Crystal	Symmetry	Case	Method	Result
C8H9BrO2	Pnma	-	r²SCAN+rVV10	volume 9.8 Å^3/atom
CoVAsO6	P-31c	-	hybrid DFT (HSE06)	calculated lowest direct bandgap 2.27 eV
Au2Pt2Y5	Cmce	-	DFT (r2SCAN)	interband contribution to ε2 at 0.5 eV 81; interband contribution to ε2 at 0.75 eV 56; interband contribution to ε2 at 1 eV 37; interband contribution to ε2 at 1.25 eV 30; interband contribution to ε2 at 1.5 eV 23; interband contribution to ε2 at 2 eV 17
K2PmScSe4	P2/m	-	r²SCAN+rVV10	effective mass of holes in the a direction 0.45 m_e; b-axis hole effective mass 0.50 m_e; effective hole mass along the ab-plane normal 2.9 m_e
Bi4Ir2O11	P-1	-	DFT (r2SCAN)	mean Bader effective charge QB of Bi 1.97 e; mean Bader effective charge QB of Ir 2.07 e; mean Bader effective charge QB of O -1.09 e
BaCaFeN2	C2/m	-	DFT (r2SCAN)	valence-band separation Ev1 − Ev2 within the VBM spin channel 0.03 eV
Y3PtIn5	P-62m	-	DFT (r2SCAN)	wavelength of the reflectance dip 490 nm; reflectivity at the bottom of the spectral dip 48 %
V2PtN	Cmcm	-	DFT (r2SCAN)	main component Vzz of the EFG tensor at N -0.55 ×10²¹ V/m²; asymmetry parameter η of the N EFG tensor 0.96; absolute value of eQV_zz/h at the nitrogen nucleus 0.274 MHz; position of the highest-frequency peak in the nitrogen NQR spectrum 0.271 MHz
ordered Hg0.25Zn0.75O	Pmn21	-	DFT (r2SCAN)	shear modulus G 29.0 GPa; Young's modulus of elasticity 81.1 GPa; Poisson's ratio σ 0.40; mass density 7.33 g cm⁻³; bulk modulus of elasticity 134 GPa; elastic anisotropy (universal index) 0.19
AlO5OsSr	C2/c	-	r²SCAN shifted to the HSE06 gap	index of refraction for 589 nm light polarized perpendicular to the bc-plane 2.20; RI at 589 nm (along b) 2.20; n (E ∥ c, λ = 589 nm) 3.16
VNi4Al	C2/m	-	DFT (r2SCAN)	volume 11.2 Å^3/atom
TaTiZn2	P4/mmm	-	DFT (r2SCAN)	mean Bader effective charge QB of Ti 1.03 e; mean Bader effective charge QB of Ta 0.53 e; mean Bader effective charge QB of Zn -0.78 e
SrIr2SiAs	I4mm	193Ir Mössbauer spectrum	DFT (r2SCAN)	δIS (Ir, rel. to Ir metal) -0.66 mm/s
GdRbTe4	P4/nbm	-	hybrid DFT (HSE06)	calculated lowest direct bandgap 0.92 eV; calculated E_gap with SO coupling 0.71 eV
RuTa	Pmma	-	DFT (r2SCAN)	DOS(EF) (with SOC) 0.46 per eV per atom; E_coh (SOC) 7.22 eV atom⁻¹
AuCaPtSr	Amm2	-	DFT (r2SCAN)	plasma energy 4.12 eV; rms electron group velocity at EF 6.63 ×10⁵ m/s; λ × ρ0 20.7 ×10⁻¹⁶ Ω m²; min. plasma freq. 3.31 eV; ωp,max 4.78 eV; ρλ along the most favorable axis 16.4 ×10⁻¹⁶ Ω m²